We ran HSE06 (partly with r2SCAN force constants) + T-matrix and Boltzmann transport on tungsten on the silicon site in 3C-SiC (defects of charge +2, ignoring scattering from mobile carriers) (remark: the same calculation in r2SCAN missed its lab check on dopants that give free carriers; the defect's scattering is probably a little low; from a small supercell, whose images affect the defect strongly) and found that its kL (300 K, defect conc. 1e17 cm⁻³) is 533 W/(m·K), its phonon thermal conductivity at 300 K and a defect density of 1 × 10¹⁸ cm⁻³ is 488 W/(m·K), its 300 K lattice thermal conductivity at a defect density of 1E19 cm-3 is 362 W/(m·K) and its phonon thermal conductivity at 300 K and a defect density of 1 × 10²⁰ cm⁻³ is 159 W/(m·K).